Computed values

Formula & Symmetry & System & Method & Remark & ²⁹Si principal hyperfine coupling constant (smallest in magnitude) [MHz] & Intermediate-magnitude principal value of the ²⁹Si hyperfine tensor [MHz] & ²⁹Si principal hyperfine coupling constant of largest magnitude [MHz] \\
\hline
β-Si3N4 & P63/m & Au on Si's site, charge +1, spin 1, about C1 symmetry, nucleus: Si with 4 N at 1.70 to 1.77 Å, 1.77 Å from the atom with the most spin & HSE06 & the isotropic part lacks core polarization & 8.41 & 9.18 & 9.31 \\
diamond cubic Si & - & substitutional tungsten dopant ($\mathrm{W_{Si}}$), charge 0, spin 1, about Td symmetry, nucleus: Si with 4 Si at 2.36 Å, 4.53 Å from the atom with the most spin, mean of 12 alike & HSE06 & the isotropic part lacks core polarization & 0.62 & 1.01 & 1.19 \\
low quartz (SiO$_{2}$) & - & silicon self-interstitial ($\mathrm{Si_{i}}$), charge +1, spin 1/2, about C1 symmetry, nucleus: Si with 2 O at 1.61 to 1.85 Å and 1 Si at 2.30 Å, part of the defect and with the most spin & HSE06 & the state is in doubt; the isotropic part lacks core polarization & -591 & -598 & -818 \\
3C-SiC & F$\bar{4}$3m & silicon self-interstitial ($\mathrm{Si_{i}}$), 3C polytype, charge +1, spin 1/2, about Cs symmetry, nucleus: Si with 3 C at 1.77 to 1.98 Å and 4 Si at 2.14 to 2.39 Å, part of the defect, 2.14 Å from the atom with the most spin & HSE06 & this charge is never the stable one; the state is in doubt; the isotropic part lacks core polarization & -19.0 & -19.7 & -30.7 \\
zinc blende Si$_{0.5}$Ge$_{0.5}$ & - & vacancy–vacancy defect pair ($\mathrm{V_{Ge}}$–$\mathrm{V_{Si}}$), an ordered alloy, charge +1, spin 1/2, about Cs symmetry, nucleus: Si with 4 Ge at 2.39 to 2.42 Å, 3.94 Å from the atom with the most spin, mean of 2 alike & HSE06 & the isotropic part lacks core polarization & -18.6 & -19.3 & -28.6 \\